Calculated properties

- beta-Si3N4 [P63/m], C on Si's site, neutral, 1e20 defects/cm³, averaged over directions: PBEsol (partly with r2SCAN force constants) + T-matrix and Boltzmann transport (remark: the same calculation in r2SCAN missed its lab check; this method makes the pure crystal's conductivity far too high) added thermal resistivity at 300 K 1.8 m K/kW